With PBE, we obtain for a (10-10)-oriented IrRu surface (P-3m1) (film 9.4 angstroms in thickness) (remark: doubtful: it includes the strain energy of another functional's geometry) a surface energy per unit area of 2.77 J m⁻². With PBE, we obtain for a neutral interstitial Li atom (Li_i) in N2OSiTi (Cc) (30-atom host supercell) a maximum atomic displacement in the host lattice of 0.301 Å. With LDA, we obtain for a (100)-oriented D0a AlCu3 surface (film 8.3 angstroms in thickness) a WF of 5.06 eV. With PW91, we obtain for a (110)-oriented zinc-blende aluminium antimonide surface (film 13.2 angstroms in thickness) a calculated VBM–CBM gap of 0.79 eV. In the lab, bulk AlSb (F-43m) shows a band gap of 1.65 eV (indirect). Calculations on CdAlGaS4 (I-4) with PBEsol+D3(BJ) yield a calculated VBM–CBM gap of 2.43 eV. Calculations on a neutral Ge vacancy (site 3 of 5) in Pb2Ge5Si5 (P3m1) (36-atom cell, from the pure elements) with TPSS (remark: doubtful: it includes the strain energy of another functional's geometry) yield an E_form of 2.83 eV. With PET-OMAD-S (machine-learned potential), we obtain for magnesium tin nitride (P3m1) an elastic modulus C44 of 49.75 GPa, a VRH Poisson's ratio of 0.290, a longitudinal sound speed in the polycrystalline material of 6.311 km/s, a transverse elastic wave velocity in the polycrystal of 3.431 km/s and a Θ_D (elastic) of 472.4 K. Calculations on a Ta dopant on a W site (Ta_W) (site 2 of 2) in ordered Mg0.5Zn0.5WO4 (P2) (site fraction 1/4) with PBE yield a unit-cell edge length a of 4.740 Å, a lattice constant b of 5.803 Å, a cell parameter along the c axis of 5.006 Å, a mean dopant–neighbour distance over the 6 closest atoms of 2.023 Å and a per-atom volume change ΔV/V_0 of 0.912 %. With PBEsol, we obtain for a (11-20) film of CSSiZn (thickness ≈ 8 Å, indices referred to the ordered cell, Se substituted for the outermost S) a calculated E_g (direct) of 0.830 eV. Calculations on a sheet of niobium(IV) sulfide with revPBE yield a WF of 5.89 eV. With LDA, we obtain for MoSi2-type AlAu2 (remark: doubtful: it includes the strain energy of another functional's geometry) a formation energy from the elements of -0.37 eV per atom. In experiments on AlAu2 (γ), the formation enthalpy is -104.7 kJ/mol. With rVV10, we obtain for zinc-blende beryllium selenide (F-43m) a calculated maximum gap around the Fermi energy of 2.596 eV and a calculated highest occupied to lowest unoccupied eigenvalue gap of 2.596 eV. Experimentally, it has a band gap of 4.2 eV. With PET-MAD-S 1.6 (machine-learned potential), we obtain for InN4Sc2Y (Pmm2) a transverse elastic wave velocity in the polycrystal of 4.625 km/s and a Θ_D (elastic) of 656.1 K. Calculations on Fe2HfMoSb2 (R3m) with PET-OMat-S (machine-learned potential) (remark: without LO-TO splitting) yield a maximum zone-center phonon frequency (no LO-TO splitting) of 307 cm-1. With optB88-vdW, we obtain for WS2 (P63/mmc) (remark: doubtful: it includes the strain energy of another functional's geometry) a formation energy from the elements of -0.97 eV per atom. Experiment gives it a formation enthalpy of -62 kcal/mol (298 K). With PBE0@PBE, we obtain for ordered Al0.875Ga0.125P0.5As0.5 (Pmm2) a calculated maximum gap around the Fermi energy of 2.551 eV and a calculated highest occupied to lowest unoccupied eigenvalue gap of 2.551 eV. Calculations on a (001)-oriented cubic tantalum(IV) carbide surface (film 6.7 angstroms in thickness) with PBE yield a density of states within about 0.2 eV of the Fermi energy of 0.332 states/eV per atom. Calculations on a (110)-oriented zinc-blende ZnSe surface (F-43m) (film 10.0 angstroms in thickness) with PBE+D4 (remark: doubtful: it includes the strain energy of another functional's geometry) yield a surface energy per unit area of 0.54 J m⁻². When it is measured, the surface energy is 0.6 J/m² ((110) face, fracture energy, fracture experiments). Calculations on ordered Ga0.5Al0.5As (Cm) with PET-MAD-S 1.6+D3(BJ) (machine-learned potential) yield a formation energy from the elements of -0.51 eV per atom. With r2SCAN, we obtain for a (100)-oriented HfNZr surface (Pmn21) (film 4.9 angstroms in thickness) a density of states within about 0.2 eV of the Fermi energy of 0.877 states/eV per atom. Calculations on a Bi dopant on a Ge site (Bi_Ge) (next to 3 Ge and 1 Si) in Ge7Si5 (P1) (site fraction 1/21) with r2SCAN yield a unit-cell edge length a of 5.601 Å, a lattice constant b of 6.854 Å, a cell parameter along the c axis of 7.936 Å, a mean dopant–neighbour distance over the 4 closest atoms of 2.697 Å and a per-atom volume change ΔV/V_0 of 1.925 %. With PBE, we obtain for neutral Ge on the Sn site (Ge_Sn) in ordered Ge0.875Sn0.125 (P3m1) ((0001)-oriented, in-plane biaxial strain of +3%, supercell size 32 atoms) an average outward movement of the atoms coordinating the defect site of -0.114 Å and a maximum atomic displacement in the host lattice of 0.128 Å. With PBEsol, we obtain for the (100) surface of InGa2PAs2 (Imm2) (6.1 Å film) an ionization potential (IP) of 5.14 eV. Calculations on ordered Cs0.25K0.75F (Pm-3m) with PBEsol yield an energy relative to the composition-weighted average of CsF and KF in their Fm-3m forms of 45.89 meV atom⁻¹.